First-principles data

According to r2SCAN, VCo3Al2 in P4/mmm (+2.4% uniaxial strain along [001]) has a density of states within about 0.2 eV of the Fermi level of 0.550 states/eV per atom, a spin polarisation near the Fermi level of 73.47 %, a largest spin moment on one atom of 1.065 μB, an energy relative to the unstrained cell of 2.872 meV/atom and a uniaxial stress, positive in tension of 3.760 GPa.
According to HSE06, Mo4Ag in I4/m has a calculated band gap of 0.00 eV.
According to PBEsol, Cu₂CdVS₂Se₂ in #42 has a volume of 20.5 Å³ per atom.
At the DD-r2SCANH level, magnesium carbodiimide in #166 (+3% uniaxial strain along [0001], other dimensions held) shows a calculated smallest direct gap of 7.343 eV.
According to MACE-MPA-0 (machine-learned potential), Mg₅ZnSSe₂Te₃ in #6 has a shear modulus (Hill average) of 16.41 GPa, a Young's modulus (Hill average) of 43.54 GPa, a highest zone-centre vibration of the computed cell of 299.1 cm⁻¹, an energy of mixing from Zn6SSe2Te3 and Mg6SSe2Te3 in the Pm structure of 18.72 meV/atom, a Poisson's ratio (Hill average) of 0.326 and a longitudinal speed of sound in a polycrystal of 4.207 km/s.
At the TM level, MnNi7 in Fm-3m (-0.75% biaxial strain in the (001) plane) shows a net magnetic moment of 0.99 μB per atom.
According to SOGGA, ZrRhPdAu in Pmmm (+1.6% uniaxial strain along [010], other dimensions held) has a density of states within about 0.2 eV of the Fermi level of 0.201 states/eV per atom, a mean Fermi velocity of 3.571 10⁵ m/s, an energy relative to the unstrained cell of 3.760 meV/atom and a uniaxial stress, positive in tension of 4.811 GPa.
At the PBEsol level, Hg₈Se₃Te₅ in #156 shows a formation energy of -0.15 eV per atom.
According to PBEsol, Hf3Ta5V4 in I4mm has a bulk modulus of 163 GPa.
At the rev-vdW-DF2 level, Sr₄As₂ClBr in #10 shows a calculated band gap of 1.15 eV.
At the r2SCAN level, Ba4CaO5 in I4/m shows a hole mass (harmonic mean over directions) of 0.974 m_e and a highest zone-centre vibration of the computed cell of 333.1 cm⁻¹.
According to MACE-MPA-0 (machine-learned potential), VW₂ in #139 has a lowest optical phonon at the zone centre (negative if imaginary) of 154.4 cm⁻¹.
According to MACE-MPA-0 (machine-learned potential), Sr₂Pd₃Ge in #166 has a lowest optical phonon at the zone centre (negative if imaginary) of 52.55 cm⁻¹.
At the G0W0+BSE level, SrGeSO6 in P312 shows a binding energy of the lowest direct exciton of 1.301 eV and a refractive index at 589 nm with excitons of 1.793.
At the r2SCAN level, NaSbO2 in C2/c (remark: without LO-TO splitting) shows a highest zone-center phonon frequency of 606 cm⁻¹.
According to r2SCAN, In₄Al₃As₂Sb₅ in #160 (+3% uniaxial strain along [0001]) has a volume of 31.3 Å³ per atom.